First-principles data

Crystal  Space group  Case  Theory  Remark  Result
Ba4Co  Pm-3m  -  DFT (PBEsol)  -  DOS within ~0.2 eV of EF 1.244 states/eV per atom; GH 9.29 GPa; Young's modulus (Voigt–Reuss–Hill average) 22.95 GPa; second-order elastic constant C11 23.15 GPa; second-order elastic constant C12 10.03 GPa; second-order elastic constant C44 11.74 GPa
NaTiS2  P-3m1  -  revTPSS  -  DOS within ~0.2 eV of EF 0.592 states/eV per atom; average vF 3.200 10⁵ m/s
ScTe  P63/mmc  -  WC  -  DOS within ~0.2 eV of EF 0.552 states/eV per atom
PtAuO2  P2/m  uniaxially strained by -3% along [001]  DFT (r2SCAN)  -  DOS within ~0.2 eV of EF 0.361 states/eV per atom; ΔE vs. the undeformed cell 5.948 meV/atom; axial stress under uniaxial loading (tensile positive) -3.993 GPa
Sr2MnReO6  Fm-3m  -  AM05+SOC  doubtful  DOS within ~0.2 eV of EF 0.438 states/eV per atom; maximum site-projected spin moment 3.498 μ_B; largest single-atom μ_orb (magnitude) 0.132 μ_B
Pt2NiSi2  P3m1  -  LAK  -  DOS within ~0.2 eV of EF 0.596 states/eV per atom
Ti4Mo3  C2/m  -  DFT (PBEsol)  -  DOS within ~0.2 eV of EF 1.308 states/eV per atom
MnP-type ZrTe  -  -  DFT (r2SCAN)  -  DOS within ~0.2 eV of EF 0.390 states/eV per atom
Zn4SnS5  R-3m  -  DFT (r2SCAN)  -  DOS within ~0.2 eV of EF 0.111 states/eV per atom
Ta2B  I4/mcm  uniaxially strained by +3% along [100]  LAK  -  DOS within ~0.2 eV of EF 0.420 states/eV per atom
Ti2InGa  P4/mmm  -  HSE12s  -  DOS within ~0.2 eV of EF 0.395 states/eV per atom; average vF 6.311 10⁵ m/s
Al4N2AsSb  Pmm2  -  r2SCAN+SOC  -  DOS within ~0.2 eV of EF 0.192 states/eV per atom
NiPtSe2  Pnnm  at the lattice parameters of NiPdSe2  vdW-DF2  -  DOS within ~0.2 eV of EF 0.566 states/eV per atom
Ta2Nb4FeIr  Pm  on the lattice of Ta2V4FeIr  DFT (r2SCAN)  -  DOS within ~0.2 eV of EF 0.585 states/eV per atom
ScZnAlSn  Pmmm  -  DFT (PBEsol)  -  DOS within ~0.2 eV of EF 0.427 states/eV per atom; average vF 6.207 10⁵ m/s; GH 45.02 GPa; Young's modulus (Voigt–Reuss–Hill average) 113.8 GPa; polycrystalline Poisson's ratio ν (Hill average) 0.264; polycrystalline longitudinal sound velocity 4.911 km s⁻¹
Zr3AlC  Pm-3m  -1% biaxial strain parallel to (001)  DFT (PBEsol)  -  DOS within ~0.2 eV of EF 0.437 states/eV per atom; ΔE vs. the undeformed cell 4.255 meV/atom; mean biaxial stress (tension positive) -3.512 GPa
Ti2WAl2  C2/m  -  vdW-DF  -  DOS within ~0.2 eV of EF 0.709 states/eV per atom
Cs2NaZnF6  Fm-3m  -  DFT (LDA)  doubtful: the average over energy may be far from the value at the Fermi level itself, and can even change the other way  DOS within ~0.2 eV of EF 0.960 states/eV per atom
ZrTi5C4  P3m1  -  vdW-DF-C09  -  DOS within ~0.2 eV of EF 0.318 states/eV per atom
IrSe2  P42/mnm  -  DFT (r2SCAN)  -  DOS within ~0.2 eV of EF 1.128 states/eV per atom
MgZr4Co5  P4/mmm  on the lattice of MgTi4Co5  DFT (PBEsol)  doubtful  DOS within ~0.2 eV of EF 0.781 states/eV per atom
Ta2SnSe4  Imm2  -  SOGGA  -  DOS within ~0.2 eV of EF 0.378 states/eV per atom
Hf2IrSi2  P4/mbm  -  DFT (r2SCAN)  -  DOS within ~0.2 eV of EF 0.376 states/eV per atom
Zr3AlN  Cmcm  uniaxially strained by +3% along [001]  r2SCAN+D3(BJ)  -  DOS within ~0.2 eV of EF 0.513 states/eV per atom; ΔE vs. the undeformed cell 10.19 meV/atom; axial stress under uniaxial loading (tensile positive) 6.272 GPa